With RPBE-D3//r2SCAN+rVV10, we obtain for NH₃ on alpha-cristobalite SiO₂(101) bearing 4.9 surface F per nm² (coverage 0.61 per nm², intact) (remark: not checked against measurements) an adsorption energy (negative if bound) of -0.28 eV.
With rev-vdW-DF2//r2SCAN+rVV10, we obtain for HNMe2 adsorbed on bare Si(100), with buckled dimers (p(2×2)) (coverage 0.85 per nm², intact) (remark: the same calculation in r2SCAN+rVV10 missed its lab check) an adsorption energy (negative if bound) of -1.83 eV.
With r2SCAN+rVV10//rev-vdW-DF2, we obtain for CH₃CH₂CH₃ on the Sc/Si-terminated ScSi(010) surface (c < a < b setting) (remark: the same calculation in rev-vdW-DF2 missed its lab check; the program warned about an electronic state) an adsorption energy E_ads (negative = bound) of -0.57 eV and an E_f (vs. CH₄(g), H₂(g)) of 0.94 eV.
With ωB97M-V//r2SCAN+rVV10, we obtain for AlHMe2 adsorbed on fluorinated α-Al2O3(0001), with 15.3 bridging F per nm² (coverage 0.73 per nm², intact) (remark: not checked against measurements; counts from the monomer, though the vapour can be largely dimers) an adsorption energy (negative if bound) of -0.41 eV.